Simulation summary

PBEsol run on GaTi6BSb [#174], P = 16 GPa finished: near-Fermi-level density of states (DOS, window half-width ≈ 0.2 eV) = 0.617 states/eV per atom
LDA run on Sn2Ag5Pd [#25] finished: near-Fermi-level density of states (DOS, window half-width ≈ 0.2 eV) = 0.291 states/eV per atom
LDA run on Ti4VN5 [R-3m], +0.75% biaxial strain in the (11-20) plane finished: near-Fermi-level density of states (DOS, window half-width ≈ 0.2 eV) = 0.468 states/eV per atom
PBE run on ZnMn6GeC2 [#123], +1.5% strain applied along the [001] axis finished: near-Fermi-level density of states (DOS, window half-width ≈ 0.2 eV) = 0.735 states/eV per atom, degree of spin polarisation around EF = -39.36 %, highest spin magnetic moment among all atomic sites = 1.667 Bohr magnetons
r2SCAN+rVV10 run on VSSe [#156] finished: near-Fermi-level density of states (DOS, window half-width ≈ 0.2 eV) = 0.351 states/eV per atom, degree of spin polarisation around EF = 4.45 %, highest spin magnetic moment among all atomic sites = 1.012 Bohr magnetons
rVV10 run on Ag6AuPd [#123], -3% [001] uniaxial strain, lateral dimensions fixed finished: near-Fermi-level density of states (DOS, window half-width ≈ 0.2 eV) = 0.231 states/eV per atom
r²SCAN run on C15 TaBe2 finished: near-Fermi-level density of states (DOS, window half-width ≈ 0.2 eV) = 0.522 states/eV per atom
PBE run on hcp Sn [P63/mmc] finished: near-Fermi-level density of states (DOS, window half-width ≈ 0.2 eV) = 0.539 states/eV per atom, free-carrier plasma energy averaged over all directions = 9.854 eV, in-plane Drude plasma frequency = 9.723 eV, Drude plasma frequency for light polarized along c = 10.11 eV, direction-averaged ρλ = 7.154 10⁻¹⁶ Ω m², basal-plane ρλ = 7.407 10⁻¹⁶ Ω m²
revPBE run on Al4IrPt3 [#146] finished: near-Fermi-level density of states (DOS, window half-width ≈ 0.2 eV) = 0.450 states/eV per atom
r2SCAN+rVV10 run on PdHf2 [#139] finished: near-Fermi-level density of states (DOS, window half-width ≈ 0.2 eV) = 0.567 states/eV per atom, mean carrier speed at the Fermi energy = 5.095 10⁵ m/s
LDA run on Hg2BeSiC2 [#187] finished: near-Fermi-level density of states (DOS, window half-width ≈ 0.2 eV) = 0.365 states/eV per atom
r²SCAN run on VZrHfO6 [#156] finished: near-Fermi-level density of states (DOS, window half-width ≈ 0.2 eV) = 0.282 states/eV per atom, degree of spin polarisation around EF = 100 %, highest spin magnetic moment among all atomic sites = 1.118 Bohr magnetons
PBE run on Al3Co2Mn3 [#187] finished: near-Fermi-level density of states (DOS, window half-width ≈ 0.2 eV) = 0.716 states/eV per atom, degree of spin polarisation around EF = -12.44 %, highest spin magnetic moment among all atomic sites = 3.135 Bohr magnetons
PBE run on In2RuLi [#225] finished: near-Fermi-level density of states (DOS, window half-width ≈ 0.2 eV) = 0.508 states/eV per atom, mean carrier speed at the Fermi energy = 6.328 10⁵ m/s, Hill shear modulus = 41.41 GPa, Young's modulus E in the Hill approximation = 108.6 GPa, C11 = 121.5 GPa, C12 = 83.25 GPa
PBEsol run on NiCoRuSi6 [#156], P = 20 GPa finished: near-Fermi-level density of states (DOS, window half-width ≈ 0.2 eV) = 0.306 states/eV per atom
PBEsol run on PtAs2 [#139] finished: near-Fermi-level density of states (DOS, window half-width ≈ 0.2 eV) = 0.451 states/eV per atom, mean carrier speed at the Fermi energy = 6.947 10⁵ m/s